Simulation summary

Compound  Space group  Method  Remark  Formation energy from the elements [eV per atom]
Ta3Ni4  I4/mmm  MS-B86bl  doubtful: it includes the strain energy of another functional's geometry  -0.27
Be1 Ge1 Na2 S4  I-4, #82  DFT (LDA)  doubtful: it includes the strain energy of another functional's geometry  -0.97